| compound | symmetry | system | theory | remark | E$_{vac}$ − E$_{CBM}$ [eV] | measured |
|---|---|---|---|---|---|---|
| ScInN2 | I41/amd | (001) surface, 9.1 Å film | optB86b-vdW | - | 3.78 | - |
| ordered ZnS$_{0.5}$Se$_{0.25}$Te$_{0.25}$ (010) | #8 | film thickness 10.1 Å | LDA | - | 3.97 | - |
| ordered Ga$_{0.5}$Al$_{0.5}$Sb (11-20) | #156 | film thickness 8.8 Å | PBE | - | 3.94 | - |
| BiSrO$_{2}$Cl (100) | #63 | film thickness 8.5 Å | PBEsol | - | 4.13 | - |
| AlGa$_{2}$N$_{3}$ (010) | #44 | film thickness 14.2 Å | HSE06@PBE | - | 3.36 | - |
| PbBr2 | P63mc | sheet, 4 layers | HSE06@PBE | doubtful | 4.03 | - |
| PbMgO$_{2}$ (100) | #129 | film thickness 6.0 Å | LAK | - | 2.90 | - |
| Al$_{2}$InBP$_{4}$ (11-20) | #156 | film thickness 7.5 Å | r2SCAN | - | 3.86 | - |
| 14H-CdI$_{2}$ | - | two-dimensional structure, 1 layer thick | PBE+D3(BJ) | - | 3.85 | - |
| VTaO$_{5}$ (010) | #11 | film thickness 7.5 Å | PBE | - | 4.97 | - |
| SnTe | #166 | two-dimensional structure, N = 2 layers | HSEsol | doubtful: the step to a band edge, which was taken from another method's bands, may not hold here | 4.08 | SnTe (Fm-3m): electron affinity = 4.2 eV (8e+20 carriers per cm³, from Al-Al2O3-SnTe junction, tunnelling) |
| ordered Cd$_{0.5}$Hg$_{0.5}$Se (11-20) | #156 | film thickness 8.8 Å | HSE06 | - | 4.39 | - |
| PbSn$_{2}$SeTe$_{2}$ (11-20) | #156 | film thickness 8.8 Å | RPBE | - | 3.74 | - |
| MoZrLi$_{2}$O$_{6}$ (11-20) | #148 | film thickness 5.1 Å | LDA | - | 3.81 | - |
| Nb2AsP | Pc | (010) surface, 14.3 Å film | PBE | - | 4.04 | - |
| 2H β-GaSe | - | two-dimensional structure, N = 4 layers | PBE0@PBE | - | 3.39 | GaSe (phase not stated): electron affinity = 3.35 eV |
| ordered MoS$_{0.5}$Se$_{1.5}$ | #10 | two-dimensional structure, N = 2 layers | PBE | - | 4.14 | - |
| InAs | - | (110) surface slab, ≈9 Å thick, As → N substitution at the outermost As sites | PBEsol | - | 4.70 | - |
| ordered Cd$_{0.5}$Hg$_{0.5}$S | - | (11-20) surface slab, roughly 8 Å in thickness, a {110} face of the cubic parent, outermost sulfur substituted with selenium | PBE | - | 4.52 | - |
| ferroelectric orthorhombic HfO$_{2}$ (100) | - | film thickness 7.9 Å | PBE | - | 2.95 | HfO2 (phase not stated): electron affinity = 2.7 eV |
| GaCuAsCl (010) | #9 | film thickness 7.9 Å | PBE+D4 | - | 3.62 | - |
| scheelite-type ZrGeO$_{4}$ (001) | - | film thickness 7.9 Å | PBE | - | 3.90 | - |
| MgO | Fm-3m | (110) surface, 10.5 Å film | r²SCAN+D4 | - | 2.11 | MgO (Fm-3m): electron affinity = 0.85 eV |
| ordered Mo$_{0.25}$W$_{0.75}$S$_{2}$ | #160 | two-dimensional structure, 1 layer thick | PBE+D3(BJ) | - | 3.88 | - |